Calculated properties

Q: What does r2SCAN+rVV10 give for KErMgCl6 (potassium erbium magnesium chloride) (No. 163)?
A: The in-plane (ab) electron effective mass is 1.9 m₀ and the m_e*[001] is 20 m₀.

Q: What does r2SCAN+rVV10 shifted to the HSE06 gap give for CdHRb2Sb (No. 11)?
A: The theoretical blueshift of the absorption onset from the bandgap is 0.12 eV, the E_onset (direct absorption, α = 10/μm) is 2.33 eV, the 589 nm absorption coefficient due to k-conserving transitions is 0.00 per μm and the limiting efficiency of a 0.5-micrometre-thick solar cell based on the direct absorption spectrum is 17.3 %.

Q: What does hybrid DFT (HSE06) give for Cs2CaSnCl6 (cesium calcium tin chloride) (No. 225)?
A: The theoretical smallest direct band-gap energy E_g,dir is 4.46 eV, the theoretical band gap with SOC is 4.36 eV and the theoretical direct band gap with SOC is 4.36 eV.

Task: estimate the DFT (r2SCAN) result for Ca2FP (No. 59).
Answer: density-of-states mass of conduction electrons 0.61 m₀, conduction-band effective DOS at room temperature 1.2e+19 per cm³, energy offset of the second conduction band from the first 0.24 eV, effective mass of holes 0.46 m₀, density-of-states mass m_d* for holes 1.7 m₀ and effective valence band density of states (300 K) 5.6e+19 per cm³